DFT results

Calculations on (Mg, Ge) co-doped layered hexagonal GaN with 4.17% Mg and 4.17% Ge on the cation sites, layers held flat (no applied stress, one SQS realization with cell contents Ga₄₄Mg₂Ge₂N₄₈) with DFT (LDA) (remark: not checked against measurements) yield a ΔE vs. wurtzite (B4) of 463.2 meV per formula unit.
With r²SCAN molecular dynamics, we obtain for a struck Si lattice atom in silicon(IV) oxide (alpha-quartz phase, 4 bonds to O, simulation cell of 180 atoms at 0 K, initial velocity roughly 3° from [112̄0] and 56° from head-on to a bonded neighbour, Si atom 4.9 Å forward along that line and 0.3 Å off it, one run with recoil energy 35.7 eV) a kinetic energy of the primary knock-on atom at 3.59 fs of 31.05 eV, a kinetic energy of the primary knock-on atom at 5.06 fs of 28.59 eV, a kinetic energy of the primary knock-on atom at 7.37 fs of 25.97 eV, a kinetic energy of the primary knock-on atom at 11.52 fs of 22.11 eV, a kinetic energy of the primary knock-on atom at 16.96 fs of 16.35 eV and a kinetic energy of the primary knock-on atom at 24.45 fs of 9.89 eV.
With DFT (r2SCAN), we obtain for Mg on Si's site next to Si on C's site in 4H-SiC (P63mc) (in its lowest form at each charge) (remark: not checked against measurements) an E(3+/0) - E_VBM of 0.68 eV, a pressure coefficient of ε(+3/0) − E_V of 15 meV/GPa and a pressure derivative of the (+3/0) level depth below the conduction-band minimum of -13 meV/GPa.
Calculations on a shorted capacitor of tetragonal (P4mm) BaTiO3 (001) between Al(001) electrodes (16 cation planes thick, ending in TiO2 below and BaO above, fcc Al strained to fit the film, started as one domain, polarized away from the top interface) with PBEsol on r²SCAN+rVV10 geometries (remark: the same calculation in HSE06 missed its lab check; an electrode reconstructed; carriers spilled into the film in r2SCAN+rVV10, so barriers and fields reflect a pinned band edge, not the interface) yield an electron Schottky barrier height with polarization pointing away from the interface of -0.44 eV, an electron injection barrier at the electrode to which the polarization points of -0.14 eV, a p-type Schottky barrier with polarisation pointing away from the interface of 2.25 eV and a p-type SBH (polarization into the interface) of 1.96 eV.
With harmonic transition-state theory on r²SCAN+rVV10//rev-vdW-DF2, we obtain for the reaction N2H4* → NH2NH* + H* on Ru(0001) precovered with 11.8 F per nm² (1.02 nm² cell) (remark: the same calculation in rev-vdW-DF2 missed its lab check on clean surfaces' barriers; the barrier may be too high, as the path starts above the reactants' lowest state; any barrier to entering the layer is left out) a log10 of the reactive sticking probability at 300 °C, assuming no blocking by the layer of 0.0.
Calculations on H_O (one H on an O site) in amorphous SnO₂ with HSE06 (relaxed in HSE06) (remark: a learned potential made the glass; not checked against measurements; leaves out levels buried in the valence band; some of its traps are shallow in r2SCAN, and may ionise in a larger cell) yield a standard deviation across sites of the occupied Kohn–Sham defect state energy, in the -1 charge state of 0.38 eV.
With HSE06 on r²SCAN geometries, we obtain for an O atom (bonded to 3 In and 1 Zn; 3.86 Å from the defect) at interstitial H (charge -1; as H on metal; nearest metals Zn at 1.9 Å, In at 1.9 Å, Zn at 2.1 Å, Zn at 2.2 Å and In at 3.4 Å) in amorphous 2:1:3 indium-gallium-zinc oxide (remark: such values missed their lab check; a learned potential made the glass; usually not the lowest form at this charge; includes a lasting rearrangement of the glass) a ¹⁷O NMR quadrupolar coupling parameter C_Q of 2.85 MHz.
With PBEsol on r²SCAN geometries, we obtain for Cd_{Si} in titanium disilicide (Cmcm) (most favorable crystallographically distinct site, rich conditions limited only by the pure elements or spontaneous vacancies, no other intermetallics or compounds included) (remark: not checked against measurements) a dissolution energy of Cd from bulk Cd (Ti-rich) of 0.36 eV and a dissolution energy of Cd from bulk Cd (Si-rich) of 1.37 eV.